Task: estimate the RPBE ΔSCF on r²SCAN+rVV10 geometries result for a Cl atom (in Cl3Si; bonded to Si; one of 2 alike) of reacted SiCl4 (split into Cl3Si (on Pd) and Cl (on Pd)) on clean Pd(111) (coverage 0.95 × 10¹⁴ cm⁻²) (remark: its lab check passed, but had no case like this; other products may be lower).
Answer: core-level Cl 2p3/2 binding energy (from the Fermi level, calibrated to one measured line) 198.31 eV

Q: What does r²SCAN ΔSCF on r²SCAN+rVV10 geometries give for a Cl atom (bonded to Hf of the surface) of intact adsorbed SOCl2 on monoclinic HfO$_{2}$($\bar{1}$11) hydroxylated to 2.3 bridged and 2.3 terminal OH groups/nm² (coverage 0.76 × 10¹⁴ cm⁻²) (remark: its lab check passed, but had no case like this; partly dissociated, with a bond stretched by over 18%; at best metastable, as a reacted form is lower)?
A: The core-level Cl 2p3/2 binding energy (from the vacuum level of the adsorbate-free surface, calibrated to one measured line) is 203.16 eV.